Calculated properties

Formula, Space group, Case, Method, Work function [eV]
CHfNZr (11-20), #160, 4.9 Å thick layer, DFT (PBE), 3.30